Simulation summary

Compound  System  Method  Remark  Infrared band strength per cell for out-of-plane polarisation [km/mol]
α-cristobalite SiO₂(101) surface with 4.9 single silanol groups per nm²  band of the Si-O stretch of OH bonded to Si (2 modes per cell) at the reacting site after the step O-MoCl4* + H2O → O-MoCl3(OH)* + HCl (earlier: MoCl5 binds at O-H and loses Cl as HCl), simulation cell of 1.6 nm²  rev-vdW-DF2  not checked against measurements; the product may have lower forms  35
amorphous InGaZnO4 with 6.9 OH per nm²  band of the scissor of SiH2 bonded to two O (one mode per cell) at the reacting site after the step O-SiH2(NHtBu)* + H2O → O-SiH2(OH)* + tBuNH2 (earlier: SiH2(NHtBu)2 binds at O-H and loses NHtBu as tBuNH2), 1.2 nm² cell  PBEsol  not checked against measurements; one small patch, and a learned potential made the glass; the product may have lower forms  6.5
otherwise H-covered Si(110)  band of the twist of GeH2 bonded to Ge and Si (one mode per cell) at the reacting site after the step Ge2H6(g) → Ge2H5* + H* (at two bonded surface atoms (bare Si and bare Si)), 1.3 nm² cell  PBEsol  not checked against measurements; the product may have lower forms  1.8